First-principles data

## Rh3 Zr5 (P6₃/mcm, No. 193)
DFT (r2SCAN) results
energy of formation: -0.64 eV per atom

## Cu1 H4 Pd3 (Pm3̄m, No. 221)
DFT (r2SCAN) results
energy of formation: -0.02 eV per atom

## K2GeI4 (Pba2)
DFT (PBE) results
energy of formation: -0.99 eV per atom

## Ba1 Cl1 H1 S1 (C2/m, No. 12)
vdW-DF-cx results
energy of formation: -1.60 eV per atom